Sr3Bi2Nb3O14 (P-1, #2) was studied in DFT (r2SCAN), where its bulk modulus equals 62 GPa.
Within DFT (r2SCAN), Mo3Mn3B4 (Amm2) is found to have a bulk modulus of 250 GPa.
Within DFT (r2SCAN), TiW3P4 (Pm, #6) is found to have a bulk modulus of 189 GPa.
Within r²SCAN+D4, ZnAl (R-3m, #166) is found to have a bulk modulus of 94 GPa.
Within DFT (r2SCAN), Gd3Si2O8Br (Ima2) is found to have a bulk modulus of 105 GPa.
LaCo2Ge2 (I4/mmm, #139) was studied in DFT (r2SCAN), where its bulk modulus equals 105 GPa.
Within DFT (r2SCAN), Sc7Al3 (Immm, #71) is found to have a bulk modulus of 70 GPa.
Within r²SCAN+U, MgMo2O5 (Cmcm) is found to have a bulk modulus of 167 GPa.